Relaxed structures from a DFT study of these cases:
- tricarbonyl(trimethylenemethane)ruthenium adsorbed on a full inhibitor layer of benzoic acid (bound by PhCOOH + OH* → C7H5O2* + H2O; 3.4 per nm²) on amorphous SiO2 with 4.1 OH per nm²
- the reaction [C7H5O2]* + Ru(tmm)(CO)3 → [C7H5O2]Ru(tmm)(CO)2* + CO (Ru(tmm)(CO)3 = tricarbonyl(trimethylenemethane)ruthenium) at a full inhibitor layer of benzoic acid (bound by PhCOOH + OH* → C7H5O2* + H2O; 3.4 per nm²) on amorphous SiO2 with 4.1 OH per nm²
- the reaction O-H* + Ru(tmm)(CO)3 → O-Ru(CO)3(tmm·H)* (Ru(tmm)(CO)3 = tricarbonyl(trimethylenemethane)ruthenium) at a full inhibitor layer of benzoic acid (bound by PhCOOH + OH* → C7H5O2* + H2O; 3.4 per nm²) on amorphous SiO2 with 4.1 OH per nm²
- tricarbonyl(trimethylenemethane)ruthenium adsorbed on a full inhibitor layer of benzoic acid (bound by PhCOOH + OH* → C7H5O2* + H2O; 3.4 per nm²), less one molecule per cell, on amorphous SiO2 with 4.1 OH per nm²
- the reaction [C7H5O2]* + Ru(tmm)(CO)3 → [C7H5O2]Ru(tmm)(CO)2* + CO (Ru(tmm)(CO)3 = tricarbonyl(trimethylenemethane)ruthenium) at a full inhibitor layer of benzoic acid (bound by PhCOOH + OH* → C7H5O2* + H2O; 3.4 per nm²), less one molecule per cell, on amorphous SiO2 with 4.1 OH per nm²
- the reaction O-H* + Ru(tmm)(CO)3 → O-Ru(CO)3(tmm·H)* (Ru(tmm)(CO)3 = tricarbonyl(trimethylenemethane)ruthenium) at a full inhibitor layer of benzoic acid (bound by PhCOOH + OH* → C7H5O2* + H2O; 3.4 per nm²), less one molecule per cell, on amorphous SiO2 with 4.1 OH per nm²

They can include metastable forms and reference structures, such as a clean host or a free molecule. Learned potentials proposed many of the starting structures, and made any amorphous part.

A slab (C42H38O68RuSi29), relaxed in r2SCAN+rVV10 with the first 34 atoms held:
178
Lattice="12.0481 0 0 -0.1842 12.0409 0 0 0 32.5" pbc="T T F"
H 6.495 8.504 6
H 1.397 2.37 6.221
H 5.891 4.253 6.189
H 11.44 11.547 6.236
O 0.269 11.591 6.618
O 0.771 2.226 6.933
O 8.161 3.645 7.092
H 10.633 4.226 7.212
Si 6.606 3.958 7.436
Si 6.571 8.685 7.449
Si 0.771 0.764 7.654
O 7.192 10.182 7.744
H 2.94 4.14 7.884
Si 9.444 3.98 8.027
O 5.941 2.668 8.148
O 7.549 7.546 8.092
O 5.076 8.57 8.086
O 2.237 0.405 8.21
O 6.488 5.182 8.481
O 9.145 0.083 8.704
O 11.695 0.874 8.784
O 9.067 5.368 8.81
O 3.884 10.753 8.875
O 9.703 2.679 8.951
Si 7.654 6.183 8.968
Si 7.948 10.878 9.001
Si 3.326 0.06 9.347
Si 10.2 1.178 9.301
Si 4.285 9.267 9.312
O 8.806 9.659 9.647
O 2.968 8.441 9.835
O 6.863 11.426 10.101
O 5.329 9.28 10.562
O 2.308 11.819 10.685
Si 2.991 4.305 9.321
O 3.019 5.9 9.46
O 4.48 1.156 9.669
Si 5.355 2.522 9.665
O 4.35 3.733 9.964
O 1.757 3.633 10.135
O 7.316 6.472 10.516
Si 2.874 7.024 10.577
O 6.513 2.677 10.807
O 10.332 1.101 10.906
Si 9.229 9.474 11.198
O 1.434 6.798 11.295
O 10.722 10.017 11.402
O 11.718 3.264 11.589
O 4.159 7.034 11.579
Si 1.287 3.322 11.656
O 9.041 7.967 11.73
Si 7.138 11.476 11.724
O 9.031 3.173 11.82
Si 10.44 2.35 11.945
Si 4.991 8.398 11.922
O 7.909 0.89 12.005
Si 7.577 2.462 12.011
Si 7.682 7.098 11.952
Si 2.02 0.321 12.122
O 8.253 10.391 12.091
O 1.995 1.947 12.168
O 0.331 11.857 12.331
O 6.457 8.032 12.49
O 1.696 4.569 12.637
Si 1.2 6.111 12.745
Si 11.473 10.593 12.704
O 4.595 4.051 12.79
O 3.985 9.265 12.847
O 6.008 11.246 12.881
O 7.97 5.942 13.026
O 0.346 9.342 13.153
O 2.774 11.651 13.238
O 11.728 6.106 13.333
O 10.732 1.76 13.42
O 7.058 2.759 13.533
O 1.953 7.164 13.749
C 4.218 3.903 13.84
O 10.424 11.157 13.827
Si 3.36 10.299 13.921
Si 1.163 8.505 14.265
Si 10.225 0.593 14.398
Si 8.504 5.791 14.538
O 5.438 6.333 14.461
Si 5.935 11.316 14.519
O 8.661 0.88 14.644
O 9.118 4.314 14.658
Si 7.373 1.842 14.839
Si 11.25 6.591 14.81
O 9.68 6.901 14.789
O 2.25 9.538 14.844
O 4.52 10.704 14.94
O 6.119 0.818 15.024
O 1.658 1.836 15.143
O 7.173 10.462 15.248
O 0.026 7.93 15.271
H 9.548 3.979 15.459
C 6.047 6.536 15.48
O 7.348 6.174 15.648
C 2.633 1.659 15.734
H 3.576 7.322 15.686
H 9.446 9.279 15.744
O 10.972 0.597 15.875
O 11.682 5.454 15.923
O 7.456 2.748 16.226
O 10.443 2.691 16.483
C 4.108 7.524 16.607
C 7.056 10.416 16.61
C 5.46 7.181 16.672
C 10.851 1.584 16.775
C 9.338 9.33 16.82
C 4.592 3.222 16.903
Ru 4.025 1.443 16.978
O 4.804 4.352 17.006
H 1.832 5.11 16.991
O 6.034 10.771 17.149
C 11.158 5.452 17.182
H 11.195 8.341 17.233
O 8.047 0.912 17.378
C 7.765 2.089 17.38
O 9.968 5.53 17.371
C 8.207 9.912 17.381
H 2.436 8.365 17.647
H 3.79 10.746 17.647
H 2.046 11.358 17.648
H 7.401 4.803 17.677
C 3.482 8.086 17.703
C 10.31 8.791 17.659
H 11.573 11.216 17.654
C 6.18 7.399 17.843
H 7.234 7.152 17.873
C 3.093 11.545 17.853
C 1.477 5.229 18.008
C 11.255 1.202 18.139
C 0.115 5.391 18.26
C 11.532 11.962 18.436
H 1.726 1.578 18.463
C 7.764 2.904 18.607
C 7.575 4.284 18.609
C 2.779 1.698 18.675
H 5.759 0.125 18.809
C 3.62 0.522 18.783
C 8.084 9.999 18.774
C 4.989 0.873 18.949
H 10.781 3.145 18.899
H 3.434 5.124 18.87
C 5.54 7.943 18.949
C 4.197 8.289 18.881
C 10.163 8.838 19.037
C 11.172 2.167 19.145
C 2.375 5.23 19.068
H 7.202 10.475 19.18
H 3.03 2.563 19.278
H 5.227 1.723 19.576
C 11.703 5.544 19.573
C 9.054 9.463 19.599
H 10.638 5.661 19.738
H 10.925 8.399 19.672
H 3.707 8.732 19.74
C -0.112 11.659 19.728
H 8.165 1.156 19.773
C 8.009 2.227 19.807
C 7.642 4.979 19.809
H 7.516 6.054 19.815
H 6.097 8.118 19.862
H 0.263 10.669 19.955
C 11.579 1.861 20.432
C 1.917 5.385 20.37
C 0.555 5.541 20.624
C 0.012 0.588 20.722
H 8.95 9.533 20.676
C 8.057 2.923 21.001
C 7.878 4.304 21.001
H 11.522 2.616 21.207
H 2.625 5.39 21.191
H 0.201 5.663 21.641
H 0.344 0.351 21.727
H 8.244 2.395 21.929
H 7.924 4.856 21.933

A slab (C41H38O67RuSi29), relaxed in r2SCAN+rVV10 with the first 34 atoms held:
176
Lattice="12.0481 0 0 -0.1842 12.0409 0 0 0 32.5" pbc="T T F"
H 6.495 8.504 6
H 1.397 2.37 6.221
H 5.891 4.253 6.189
H 11.44 11.547 6.236
O 0.269 11.591 6.618
O 0.771 2.226 6.933
O 8.161 3.645 7.092
H 10.633 4.226 7.212
Si 6.606 3.958 7.436
Si 6.571 8.685 7.449
Si 0.771 0.764 7.654
O 7.192 10.182 7.744
H 2.94 4.14 7.884
Si 9.444 3.98 8.027
O 5.941 2.668 8.148
O 7.549 7.546 8.092
O 5.076 8.57 8.086
O 2.237 0.405 8.21
O 6.488 5.182 8.481
O 9.145 0.083 8.704
O 11.695 0.874 8.784
O 9.067 5.368 8.81
O 3.884 10.753 8.875
O 9.703 2.679 8.951
Si 7.654 6.183 8.968
Si 7.948 10.878 9.001
Si 3.326 0.06 9.347
Si 10.2 1.178 9.301
Si 4.285 9.267 9.312
O 8.806 9.659 9.647
O 2.968 8.441 9.835
O 6.863 11.426 10.101
O 5.329 9.28 10.562
O 2.308 11.819 10.685
Si 2.991 4.304 9.324
O 3.025 5.9 9.444
O 4.479 1.159 9.666
Si 5.353 2.525 9.665
O 4.346 3.733 9.987
O 1.755 3.638 10.139
O 7.315 6.479 10.512
Si 2.88 7.018 10.568
O 6.516 2.686 10.799
O 10.348 1.118 10.907
Si 9.229 9.481 11.199
O 1.447 6.775 11.295
O 10.718 10.034 11.401
O 11.739 3.277 11.627
O 4.169 7.024 11.564
Si 1.312 3.322 11.67
O 9.045 7.973 11.729
Si 7.139 11.485 11.722
O 9.033 3.181 11.825
Si 7.691 7.095 11.949
Si 4.998 8.387 11.916
O 7.918 0.899 11.989
Si 10.448 2.364 11.952
Si 7.577 2.469 12.005
Si 2.028 0.315 12.126
O 8.246 10.392 12.091
O 2.012 1.939 12.161
O 0.343 11.849 12.356
O 6.458 8.013 12.5
O 1.772 4.558 12.646
Si 11.462 10.597 12.714
Si 1.245 6.091 12.753
O 3.991 9.25 12.844
O 6.01 11.269 12.882
O 8.004 5.926 13
O 0.31 9.329 13.169
O 2.799 11.645 13.229
O 10.721 1.764 13.426
O 11.777 6.056 13.353
O 7.013 2.762 13.512
O 1.975 7.178 13.735
O 10.4 11.166 13.822
Si 3.37 10.29 13.914
Si 1.163 8.501 14.261
Si 10.194 0.599 14.394
O 5.438 6.132 14.418
Si 8.532 5.758 14.512
Si 5.938 11.32 14.521
O 8.628 0.899 14.626
O 9.14 4.277 14.626
Si 7.338 1.86 14.827
Si 11.28 6.554 14.819
O 9.71 6.862 14.778
O 2.243 9.547 14.828
O 4.537 10.677 14.935
O 6.09 0.824 15.038
O 1.578 1.807 15.045
O 7.198 10.481 15.231
O 0.052 7.896 15.279
H 9.574 3.936 15.424
C 6.046 6.448 15.407
C 2.603 1.668 15.558
O 7.363 6.147 15.599
H 3.58 7.276 15.556
H 9.47 9.264 15.727
O 10.928 0.591 15.876
O 11.69 5.426 15.947
O 7.432 2.773 16.208
O 10.433 2.691 16.494
C 4.108 7.514 16.471
C 5.457 7.168 16.556
C 7.089 10.428 16.593
C 4.534 3.305 16.719
Ru 4.036 1.506 16.759
C 10.836 1.58 16.776
C 9.369 9.332 16.802
O 4.664 4.438 16.902
H 1.833 5.174 17.03
O 6.067 10.775 17.135
C 11.152 5.444 17.202
H 11.219 8.334 17.22
O 8.051 0.951 17.367
C 7.757 2.125 17.363
O 9.961 5.513 17.379
C 8.245 9.93 17.362
C 3.477 8.119 17.543
H 2.433 8.402 17.471
H 3.833 10.814 17.486
H 2.084 11.412 17.464
H 7.289 4.822 17.646
C 10.34 8.797 17.644
H 11.611 11.22 17.618
C 6.171 7.43 17.722
C 3.128 11.612 17.669
H 7.223 7.179 17.771
C 1.47 5.285 18.044
C 11.277 1.197 18.128
H 1.729 1.629 18.242
C 0.103 5.412 18.288
C 11.585 11.962 18.404
C 2.78 1.77 18.452
H 5.782 0.244 18.638
C 3.638 0.611 18.581
C 7.753 2.95 18.583
C 7.499 4.319 18.578
C 5.001 0.984 18.749
C 4.184 8.359 18.718
C 5.526 8.013 18.805
C 8.129 10.036 18.754
H 10.805 3.131 18.91
H 3.425 5.226 18.912
H 3.017 2.65 19.038
C 10.201 8.865 19.023
C 11.215 2.157 19.139
C 2.364 5.308 19.108
H 7.253 10.526 19.157
H 5.217 1.848 19.366
C 11.681 5.556 19.598
H 3.689 8.832 19.558
C 9.099 9.505 19.582
H 6.078 8.218 19.715
H 10.964 8.43 19.66
C -0.007 11.663 19.678
H 8.249 1.23 19.755
C 8.047 2.293 19.783
C 7.546 5.025 19.774
H 10.612 5.649 19.758
H 7.362 6.091 19.775
H 0.393 10.679 19.888
C 11.673 1.854 20.41
C 1.895 5.454 20.407
C 0.139 0.588 20.678
C 0.528 5.576 20.653
H 9.002 9.59 20.658
C 8.083 3.001 20.971
C 7.834 4.371 20.965
H 11.633 2.606 21.189
H 2.597 5.475 21.232
H 0.512 0.354 21.668
H 0.166 5.691 21.669
H 8.312 2.49 21.899
H 7.867 4.931 21.894

A slab (C35H32O65Si29), relaxed in r2SCAN+rVV10 with the first 34 atoms held:
161
Lattice="12.0481 0 0 -0.1842 12.0409 0 0 0 30" pbc="T T F"
H 6.495 8.504 6
H 1.397 2.37 6.221
H 5.891 4.253 6.189
H 11.44 11.547 6.235
O 0.269 11.591 6.618
O 0.771 2.226 6.933
O 8.161 3.645 7.092
H 10.633 4.226 7.212
Si 6.606 3.958 7.436
Si 6.571 8.685 7.449
Si 0.771 0.764 7.654
O 7.192 10.182 7.744
H 2.94 4.14 7.884
Si 9.444 3.98 8.027
O 5.941 2.668 8.148
O 7.549 7.546 8.092
O 5.076 8.57 8.086
O 2.237 0.405 8.21
O 6.488 5.182 8.481
O 9.145 0.083 8.704
O 11.695 0.874 8.784
O 9.067 5.368 8.81
O 3.884 10.753 8.875
O 9.703 2.679 8.951
Si 7.654 6.183 8.968
Si 7.948 10.878 9.001
Si 3.326 0.06 9.346
Si 10.2 1.178 9.301
Si 4.285 9.267 9.312
O 8.806 9.659 9.647
O 2.968 8.441 9.835
O 6.863 11.426 10.101
O 5.329 9.28 10.562
O 2.308 11.819 10.685
Si 3.007 4.305 9.325
O 3.016 5.899 9.466
O 4.469 1.163 9.663
Si 5.348 2.521 9.652
O 4.37 3.748 9.986
O 1.795 3.595 10.135
O 7.306 6.476 10.512
Si 2.857 7.024 10.584
O 6.54 2.651 10.745
O 10.344 1.103 10.905
Si 9.228 9.49 11.208
O 1.421 6.771 11.301
O 10.711 10.032 11.484
O 11.753 3.287 11.563
O 4.142 7.045 11.587
O 9.047 3.204 11.689
Si 1.324 3.321 11.662
O 9.023 7.98 11.729
Si 7.13 11.487 11.718
Si 10.452 2.396 11.891
Si 7.606 2.493 11.94
Si 7.678 7.096 11.947
Si 4.983 8.405 11.929
Si 2.019 0.297 12.137
O 7.886 0.904 12.074
O 8.244 10.404 12.088
O 1.981 1.928 12.207
O 0.335 11.834 12.404
O 6.427 7.974 12.526
O 1.77 4.566 12.63
Si 1.236 6.101 12.778
Si 11.396 10.64 12.818
O 5.963 11.179 12.806
O 4.007 9.256 12.895
O 8.006 5.93 13
O 2.79 11.63 13.238
O 10.661 1.88 13.393
O 7.109 2.936 13.415
O 11.776 6.034 13.403
O 0.174 9.377 13.397
O 1.952 7.242 13.703
O 10.318 11.309 13.857
Si 3.375 10.298 13.962
Si 1.143 8.507 14.358
Si 5.911 11.411 14.43
Si 10.211 0.762 14.454
Si 8.523 5.773 14.51
O 6.108 0.952 14.665
Si 7.318 2.011 14.73
O 9.108 4.283 14.692
O 5.529 5.347 14.669
O 9.72 6.843 14.806
O 8.687 1.141 14.862
Si 11.29 6.514 14.882
O 2.261 9.544 14.875
O 4.545 10.762 14.962
H 1.205 2.103 15.084
O 7.156 10.639 15.232
H 3.589 2.72 15.303
O 0.12 7.785 15.403
C 6.025 6.082 15.485
H 9.404 3.978 15.569
O 7.378 6.228 15.608
O 11.182 0.994 15.745
O 1.495 4.882 15.7
H 3.406 6.187 15.672
C 1.838 1.583 15.792
H 8.849 8.843 15.768
C 3.175 1.93 15.923
O 6.994 2.894 16.09
O 11.4 5.38 16.093
C 11.964 0.099 16.415
C 3.872 6.822 16.411
C 0.551 4.869 16.46
C 5.265 6.901 16.455
C 1.31 0.551 16.571
C 7.253 10.94 16.56
C 8.979 9.124 16.804
O 11.347 11.094 16.826
C 3.971 1.272 16.853
H 5.016 1.528 16.953
O 8.974 3.14 17.124
C 7.76 3.242 17.132
O 6.52 11.762 17.07
H 5.127 3.996 17.239
H 2.029 7.492 17.281
C 3.112 7.549 17.314
H 10.36 7.544 17.252
C 8.269 10.201 17.326
C 5.891 7.709 17.404
H 6.97 7.745 17.45
C 1.939 11.914 17.483
C 3.447 0.245 17.632
H 2.629 3.77 17.64
C 9.827 8.403 17.632
C 0.578 4.333 17.833
H 1.509 11.097 18.05
C 5.667 4.185 18.159
C 3.736 8.372 18.246
C 1.773 3.784 18.299
C 7.009 3.821 18.263
H 10.578 4.792 18.294
C 5.124 8.453 18.29
H 3.91 11.759 18.323
C 11.504 4.373 18.663
C 8.447 10.578 18.661
H 3.137 8.954 18.938
C 10.005 8.777 18.957
H 5.612 9.095 19.014
H 7.884 11.421 19.04
H 4.022 5.165 19.122
C 5.048 4.834 19.219
C 7.714 4.08 19.441
H 8.752 3.778 19.495
C 9.324 9.877 19.47
C 1.842 3.248 19.574
H 10.682 8.213 19.588
H 2.768 2.806 19.921
C 11.584 3.85 19.946
C 0.721 3.279 20.397
C 5.753 5.092 20.387
C 7.085 4.704 20.504
H 9.47 10.179 20.5
H 10.72 3.879 20.598
H 5.266 5.609 21.206
H 0.77 2.856 21.394
H 7.631 4.901 21.419

A slab (C42H38O68RuSi29), relaxed in r2SCAN+rVV10 with the first 34 atoms held:
178
Lattice="12.0481 0 0 -0.1842 12.0409 0 0 0 32.5" pbc="T T F"
H 6.495 8.504 6
H 1.397 2.37 6.221
H 5.891 4.253 6.189
H 11.44 11.547 6.236
O 0.269 11.591 6.618
O 0.771 2.226 6.933
O 8.161 3.645 7.092
H 10.633 4.226 7.212
Si 6.606 3.958 7.436
Si 6.571 8.685 7.449
Si 0.771 0.764 7.654
O 7.192 10.182 7.744
H 2.94 4.14 7.884
Si 9.444 3.98 8.027
O 5.941 2.668 8.148
O 7.549 7.546 8.092
O 5.076 8.57 8.086
O 2.237 0.405 8.21
O 6.488 5.182 8.481
O 9.145 0.083 8.704
O 11.695 0.874 8.784
O 9.067 5.368 8.81
O 3.884 10.753 8.875
O 9.703 2.679 8.951
Si 7.654 6.183 8.968
Si 7.948 10.878 9.001
Si 3.326 0.06 9.347
Si 10.2 1.178 9.301
Si 4.285 9.267 9.312
O 8.806 9.659 9.647
O 2.968 8.441 9.835
O 6.863 11.426 10.101
O 5.329 9.28 10.562
O 2.308 11.819 10.685
Si 2.995 4.306 9.326
O 3.014 5.899 9.466
O 4.475 1.16 9.665
Si 5.347 2.524 9.651
O 4.353 3.738 9.988
O 1.769 3.614 10.132
O 7.314 6.48 10.512
Si 2.858 7.026 10.582
O 6.551 2.681 10.73
O 10.341 1.094 10.909
Si 9.227 9.49 11.207
O 1.416 6.787 11.295
O 10.714 10.035 11.454
O 11.76 3.257 11.621
O 4.141 7.043 11.586
O 9.067 3.176 11.734
Si 1.33 3.325 11.668
O 9.021 7.985 11.742
Si 7.124 11.483 11.714
Si 10.464 2.353 11.937
Si 7.602 2.501 11.936
Si 4.984 8.403 11.931
Si 7.681 7.087 11.955
Si 2.018 0.313 12.13
O 7.853 0.909 12.062
O 8.259 10.423 12.089
O 2.021 1.943 12.188
O 0.316 11.885 12.357
O 6.431 7.973 12.523
O 1.774 4.586 12.62
Si 1.235 6.121 12.771
Si 11.43 10.647 12.765
O 5.956 11.154 12.792
O 3.994 9.255 12.889
O 8.015 5.901 12.986
O 2.759 11.629 13.245
O 0.288 9.412 13.271
O 10.695 1.794 13.434
O 7.081 2.947 13.405
O 11.794 6.031 13.426
O 1.955 7.249 13.705
O 10.367 11.243 13.868
Si 3.36 10.298 13.956
Si 1.143 8.528 14.32
Si 5.895 11.399 14.412
Si 10.167 0.674 14.46
Si 8.587 5.638 14.464
O 6.052 0.945 14.624
O 9.306 4.199 14.569
O 5.459 5.689 14.572
O 8.623 1.064 14.749
Si 7.283 1.975 14.69
H 2.363 3.857 14.775
O 9.708 6.779 14.794
Si 11.292 6.544 14.895
O 2.259 9.543 14.89
O 4.532 10.754 14.954
O 7.125 10.63 15.224
H 0.187 2.78 15.272
C 2.33 2.925 15.316
O 0.027 7.909 15.324
H 4.451 2.828 15.504
H 9.431 3.825 15.47
C 6.102 6.073 15.514
H 3.825 7.375 15.543
C 1.114 2.318 15.591
O 7.448 5.839 15.628
C 3.513 2.344 15.747
H 8.671 8.734 15.751
O 10.809 0.769 15.953
O 7.041 2.856 16.055
O 11.537 5.487 16.145
C 1.093 1.128 16.325
O 1.716 5.739 16.255
C 3.5 1.155 16.468
C 4.355 7.503 16.478
C 7.218 10.924 16.56
C 11.872 0.513 16.725
C 5.576 6.852 16.651
C 2.291 0.549 16.759
H 4.428 0.704 16.796
C 0.675 5.542 16.831
C 8.741 8.94 16.809
O 9.05 3.152 17.007
O 6.574 11.833 17.042
C 7.833 3.136 17.102
H 9.911 7.195 17.257
H 2.916 8.824 17.346
C 8.098 10.052 17.347
H 2.072 11.669 17.326
H 5.163 3.63 17.414
C 3.849 8.295 17.497
C 9.44 8.085 17.652
O 11.518 11.886 17.734
C 6.27 6.968 17.857
H 7.212 6.455 17.987
C 7.104 3.468 18.333
C 5.73 3.715 18.331
H 10.605 4.545 18.265
C 0.533 5.399 18.289
H 2.489 6.219 18.589
C 4.536 8.404 18.702
C 8.193 10.326 18.716
C 11.425 4.89 18.884
C 5.739 7.73 18.886
C 9.501 8.336 19.017
H 1.941 10.006 18.973
C 1.603 5.831 19.077
H 7.703 11.205 19.111
O 2.078 2.66 19.449
C 1.429 1.708 19.506
H 8.89 3.337 19.506
C 7.834 3.57 19.519
C 5.095 4.086 19.506
H 4.03 4.273 19.502
H 4.129 9.015 19.5
C 8.889 9.469 19.546
O 4.992 0.852 19.705
H 10.033 7.647 19.664
Ru 0.477 0.122 19.828
H 6.273 7.81 19.825
C 2.037 10.745 19.761
H 11.82 9.351 19.857
H 3.002 11.222 19.868
C 6.028 0.607 20.071
C 11.355 4.807 20.268
C 10.971 0.972 20.455
C 1.508 5.778 20.457
H 8.951 9.681 20.606
C -0.112 10.088 20.642
C 7.193 3.927 20.694
C 5.826 4.194 20.684
H 10.475 4.388 20.742
C 1.179 10.628 20.891
O 10.069 1.489 20.957
C 0.363 5.259 21.053
H 2.327 6.137 21.068
H 11.215 10.057 21.45
H 7.755 3.985 21.618
H 5.325 4.477 21.603
C 1.178 11.788 21.751
H 2.3 0.265 21.918
H 0.293 5.202 22.133
H 0.485 11.809 22.584

A slab (C41H38O67RuSi29), relaxed in r2SCAN+rVV10 with the first 34 atoms held:
176
Lattice="12.0481 0 0 -0.1842 12.0409 0 0 0 32.5" pbc="T T F"
H 6.495 8.504 6
H 1.397 2.37 6.221
H 5.891 4.253 6.189
H 11.44 11.547 6.236
O 0.269 11.591 6.618
O 0.771 2.226 6.933
O 8.161 3.645 7.092
H 10.633 4.226 7.212
Si 6.606 3.958 7.436
Si 6.571 8.685 7.449
Si 0.771 0.764 7.654
O 7.192 10.182 7.744
H 2.94 4.14 7.884
Si 9.444 3.98 8.027
O 5.941 2.668 8.148
O 7.549 7.546 8.092
O 5.076 8.57 8.086
O 2.237 0.405 8.21
O 6.488 5.182 8.481
O 9.145 0.083 8.704
O 11.695 0.874 8.784
O 9.067 5.368 8.81
O 3.884 10.753 8.875
O 9.703 2.679 8.951
Si 7.654 6.183 8.968
Si 7.948 10.878 9.001
Si 3.326 0.06 9.347
Si 10.2 1.178 9.301
Si 4.285 9.267 9.312
O 8.806 9.659 9.647
O 2.968 8.441 9.835
O 6.863 11.426 10.101
O 5.329 9.28 10.562
O 2.308 11.819 10.685
Si 2.993 4.305 9.327
O 3.001 5.898 9.474
O 4.474 1.162 9.665
Si 5.346 2.526 9.652
O 4.353 3.741 9.986
O 1.77 3.606 10.131
O 7.311 6.481 10.511
Si 2.853 7.029 10.588
O 6.547 2.682 10.735
O 10.339 1.091 10.908
Si 9.228 9.49 11.207
O 1.413 6.798 11.308
O 10.719 10.024 11.454
O 11.757 3.257 11.616
O 4.139 7.045 11.588
O 9.067 3.177 11.726
Si 1.328 3.323 11.667
O 9.019 7.986 11.741
Si 7.125 11.484 11.714
Si 10.463 2.353 11.932
Si 7.603 2.503 11.937
Si 4.983 8.404 11.932
Si 7.679 7.087 11.954
Si 2.016 0.311 12.13
O 7.85 0.911 12.064
O 8.264 10.427 12.088
O 2.016 1.941 12.191
O 0.315 11.879 12.354
O 6.43 7.972 12.524
O 1.769 4.587 12.616
Si 1.232 6.121 12.779
Si 11.435 10.637 12.765
O 5.957 11.15 12.791
O 3.994 9.255 12.892
O 8.018 5.9 12.981
O 2.753 11.625 13.247
O 0.297 9.407 13.275
O 10.692 1.79 13.426
O 7.1 2.953 13.412
O 11.793 6.031 13.442
O 1.957 7.238 13.724
O 10.371 11.235 13.865
Si 3.359 10.297 13.96
Si 1.148 8.524 14.33
Si 5.892 11.404 14.41
Si 10.175 0.668 14.454
Si 8.596 5.641 14.456
O 6.058 0.952 14.612
O 9.336 4.214 14.558
O 5.474 5.64 14.565
Si 7.296 1.973 14.691
O 8.633 1.054 14.757
H 2.355 3.913 14.787
O 9.7 6.801 14.789
Si 11.282 6.554 14.904
O 2.266 9.538 14.9
O 4.528 10.765 14.956
O 7.114 10.631 15.231
H 0.199 2.785 15.257
C 2.337 2.975 15.318
O 0.029 7.912 15.335
H 4.459 2.928 15.521
H 9.45 3.832 15.458
C 6.108 6.011 15.519
C 1.133 2.34 15.578
O 7.459 5.823 15.625
H 3.781 7.219 15.603
C 3.531 2.418 15.751
H 8.676 8.763 15.784
O 10.85 0.776 15.931
O 7.079 2.843 16.066
O 11.496 5.505 16.166
C 1.134 1.138 16.293
O 1.676 5.712 16.311
C 3.539 1.22 16.459
C 4.31 7.333 16.54
C 7.179 10.93 16.568
C 11.932 0.465 16.657
C 2.342 0.582 16.727
C 5.559 6.728 16.684
H 4.474 0.784 16.789
C 8.726 8.97 16.844
C 0.622 5.54 16.871
O 9.1 3.148 16.989
O 6.531 11.844 17.032
C 7.89 3.066 17.115
H 9.95 7.267 17.302
H 2.139 11.689 17.271
C 8.046 10.064 17.375
H 5.214 3.364 17.537
H 2.809 8.535 17.469
C 3.773 8.057 17.591
O 11.612 11.74 17.6
C 9.443 8.139 17.694
C 6.255 6.83 17.891
H 7.223 6.359 17.995
H 10.432 4.822 18.286
C 0.453 5.414 18.328
C 7.185 3.243 18.391
C 5.797 3.392 18.446
H 2.497 5.963 18.65
C 8.112 10.34 18.745
C 4.462 8.153 18.797
H 2.344 10.164 18.809
C 11.28 5.072 18.913
C 5.698 7.53 18.949
C 1.559 5.711 19.128
C 9.491 8.4 19.057
H 7.584 11.202 19.13
H 9.012 3.125 19.504
H 0.234 9.067 19.458
C 1.225 1.584 19.598
O 1.779 2.596 19.622
C 7.942 3.277 19.565
H 4.033 8.715 19.619
C 8.836 9.511 19.581
C 5.172 3.592 19.667
H 4.096 3.709 19.706
H 10.05 7.737 19.708
C 2.254 10.815 19.67
Ru 0.293 11.913 19.745
H 6.234 7.604 19.887
H 3.12 11.424 19.901
C 10.833 0.428 20.348
C 11.173 5.039 20.297
C 0.191 9.726 20.319
C 1.436 5.7 20.507
H 8.89 9.729 20.641
C 1.361 10.433 20.713
O 9.845 0.761 20.845
C 7.312 3.462 20.783
C 5.929 3.628 20.833
H 10.23 4.771 20.758
C 0.22 5.363 21.092
H 2.289 5.951 21.126
H 11.491 9.495 21.066
H 7.894 3.463 21.697
C 1.117 11.479 21.68
H 5.439 3.776 21.789
H 2.131 0.073 21.97
H 0.124 5.35 22.171
H 0.38 11.301 22.454
